Within DD-PBE0 on HSE06 geometries, an interstitial Mo atom in wurtzite GaN (charge +3, spin 3/2, about Cs symmetry, nucleus: Ga with 4 N at 1.82 to 2.21 Å, 1 Mo at 2.48 Å and 1 Ga at 2.62 Å, 2.48 Å from the atom with the most spin) (remark: the isotropic part lacks core polarization) is found to have an A_iso(⁶⁹Ga) of -17.5 MHz and a Ga-69 dipolar hyperfine constant A_dip (A∥ = A_iso + 2A_dip) of 4.62 MHz.

A complex of Ti at the Ga position and interstitial O in β-Ga₂O₃ (charge 0, spin 1/2, on the Ga site with 6 O at a mean 2.00 Å, about C1 symmetry, nucleus: Ga with 4 O at 1.83 to 1.90 Å, 2.38 Å from the atom with the most spin) was studied in PBEsol on HSE06 geometries (remark: this charge is never the stable one; the isotropic part lacks core polarization), where its A_iso(⁶⁹Ga) equals -26.5 MHz and its Ga-69 dipolar hyperfine constant A_dip (A∥ = A_iso + 2A_dip) equals -0.43 MHz.

Within PBEsol on HSE06 geometries, a complex of B at the Ga position and the As vacancy in zinc-blende GaAs (charge 0, spin 1/2, about Cs symmetry, nucleus: Ga with 3 As at 2.50 to 2.62 Å and 1 Ga at 2.86 Å, 4.15 Å from the atom with the most spin, mean of 2 alike) (remark: this charge is never the stable one; rough, as it's sensitive to the k-mesh; the isotropic part lacks core polarization) is found to have an A_iso(⁶⁹Ga) of 52.2 MHz and a Ga-69 dipolar hyperfine constant A_dip (A∥ = A_iso + 2A_dip) of 1.19 MHz.

Within HSE06, a complex of F at the O position and Ga at the Mg position in rock-salt MgO (charge +1, spin 1/2, about C4v symmetry, nucleus: Ga with 5 O at 1.94 to 2.15 Å, part of the defect and with the most spin) (remark: this charge is never the stable one; the isotropic part lacks core polarization) is found to have an A_iso(⁶⁹Ga) of 6267 MHz and a Ga-69 dipolar hyperfine constant A_dip (A∥ = A_iso + 2A_dip) of 45.8 MHz.